- chlorine-on-oxygen substitutional defect in amorphous indium-gallium-zinc oxide (In:Ga:Zn molar ratio of 10:1:1), at an O site originally bonded to In at 2.15 Å, In at 2.15 Å, In at 2.21 Å, In at 2.21 Å, Fermi level at the conduction band minimum, against ½Cl2 and ½O2: HSE06 (relaxed in HSE06) (remark: a learned potential made the glass; not checked against measurements; one site in one model) formation energy in charge state +1 2.71 eV
- AlH₃F(ads) on RuAl(100) with Al termination: rev-vdW-DF2 (remark: this method missed its lab check) formation energy, ΔE_form, using solid Al, HF gas and H₂ gas as references -3.62 eV
- CH₃CH(CH₃)NC(CH₃)(O)NC(CH₃)CH₃* on Co(0001): rev-vdW-DF2 (remark: this method missed its lab check) ΔEf [CH₄(g)/NH₃(g)/H₂O(g)/H₂(g) reference] 6.82 eV
- missing O atom near the interface of amorphous HfO₂ with amorphous In₂O₃, 4.2 Å into the amorphous In2O3 from interface 2, at a site bonded to 4 In, Fermi level at the VBM of amorphous In2O3, against O2 molecules: HISS (remark: one site in one model; the defect moves or rebonds away from this site; not converged with the cell's size; a lower structure may be missing; not checked against measurements) defect formation energy in charge state +2 -4.78 eV
- CH3CCH3 adsorbed on Si-terminated tetragonal WSi2(112): r2SCAN+rVV10//rev-vdW-DF2 (remark: the same calculation in rev-vdW-DF2 missed its lab check) formation energy referenced to gas-phase CH₄ and H₂ 2.03 eV
- nitrogen-on-oxygen substitutional defect in amorphous indium-gallium-zinc oxide (In:Ga:Zn molar ratio of 2:1:1), at an O site originally bonded to Zn at 1.98 Å, In at 2.07 Å, In at 2.15 Å, In at 2.28 Å, Fermi level at the conduction band minimum, against ½N2 and ½O2: HSE06 (remark: a learned potential made the glass; not checked against measurements, and a related check on crystals missed; one site in one model) formation energy in charge state +1 5.21 eV, formation energy in charge state -1 4.03 eV
- interstitial O in amorphous In-Zn-O with an In/Zn atomic ratio of 1/1, at a site where it rests at charge 0 as a peroxide ion, with O bonded to Zn at 1.94 Å, In at 2.22 Å, Zn at 2.38 Å, and O bonded to Zn at 1.95 Å, In at 2.28 Å, Zn at 2.47 Å, Fermi level at the conduction band minimum, against ½O2: HSE06 (remark: a learned potential made the glass; not checked against measurements, and a related check on crystals missed; one site in one model) formation energy in charge state 0 1.03 eV, formation energy in charge state -2 0.02 eV
- CCCHCCHCC adsorbed on Ru(10-15): optB88-vdW//rev-vdW-DF2 (remark: the same calculation in rev-vdW-DF2 missed its lab check) formation energy referenced to gas-phase CH₄ and H₂ 7.49 eV
- nitrogen-on-oxygen substitutional defect in Ga₂O₃ (amorphous), at an O site originally bonded to Ga at 1.83 Å, Ga at 1.90 Å, Ga at 1.93 Å, Fermi level at the conduction band minimum, against ½N2 and ½O2: HISS (remark: a learned potential made the glass; not checked against measurements, and a related check on crystals missed; a single hole may be bound too weakly; one site in one model) formation energy in charge state 0 4.65 eV
- molecular O₂ trapped interstitially in an amorphous In/Ga/Zn oxide, In:Ga:Zn = 1:2:1, at a site beside a void where it rests at charge 0 as a triplet O2 molecule, with O bonded to In at 2.59 Å, and O bonded to In at 2.45 Å, Fermi level at the conduction band minimum, against O2 gas: DD-PBE0 (remark: a learned potential made the glass; not checked against measurements, and a related check on crystals missed; without dispersion; one site in one model; includes a lasting rearrangement of the glass) formation energy in charge state -1 -1.15 eV
- nitrogen-on-oxygen substitutional defect in amorphous indium-gallium-zinc oxide (In:Ga:Zn molar ratio of 5:1:6), at an O site originally bonded to In at 2.03 Å, Zn at 2.05 Å, In at 2.09 Å, Zn at 2.44 Å, Fermi level at the conduction band minimum, against ½N2 and ½O2: HISS (remark: a learned potential made the glass; not checked against measurements, and a related check on crystals missed; one site in one model) formation energy in charge state +1 5.65 eV, formation energy in charge state -1 4.26 eV
- amorphous gallium zinc oxide (1:5 Ga:Zn) with one O replaced by N, at an O site originally bonded to Ga at 1.81 Å, Zn at 1.86 Å, Zn at 1.92 Å, Fermi level at the conduction band minimum, against ½N2 and ½O2: HSE06 (remark: a learned potential made the glass; not checked against measurements, and a related check on crystals missed; one site in one model) formation energy in charge state -1 3.93 eV
- Al(CH₃)₂* on Mo(110): RPBE//rev-vdW-DF2 (remark: the same calculation in rev-vdW-DF2 missed its lab check; some starts fell apart, so it may be short-lived) formation energy, ΔE_form, using solid Al, CH₄ gas and H₂ gas as references 0.57 eV
- Ta(NH3)F3 adsorbed on N-terminated ε-TaN(10-11): rev-vdW-DF2 (remark: this method missed its lab check) E_f (vs. Ta(s), HF(g), NH₃(g), H₂(g)) -6.60 eV
- SiCl₂N(C(CH₃)(NCH₃))(CH₃) adsorbate on Ni–Si-terminated NiSi(111): optB88-vdW//rev-vdW-DF2 (remark: the same calculation in rev-vdW-DF2 missed its lab check) formation energy with gas-phase CH₄, NH₃, SiH₄, HCl and H₂ molecules as reference -0.19 eV
- COOH adsorbed on F-precovered Ir(111) with 11.6 F atoms per nm², 1.03 nm² cell: rev-vdW-DF2 (remark: this method missed its lab check on clean surfaces) formation energy E_f with respect to gaseous H₂O, CH₄ and H₂ 0.44 eV, shift in adsorption energy vs. the clean surface (positive if weaker) -0.58 eV